Crystal	Space group	Method	Bulk modulus B [GPa]
Zn3Hg3S2Se4	P3m1	PET-MAD-S 1.6 (machine-learned potential)	55
SnSi8C	R3m	PET-MAD-S 1.6 (machine-learned potential)	88
Co10MoTi	R-3	EAM (force field)	160
Ni3SnS4	P-43m	r2SCAN	53
CaZnPH	R-3m	MACE-MPA-0+D3(BJ) (machine-learned potential)	66
CaTlO3	Pm-3m	PBEsol	119
Ru8W	I4/mmm	r2SCAN	331
Pd5Rh3	I-4m2	PET-OMAD-S (machine-learned potential)	225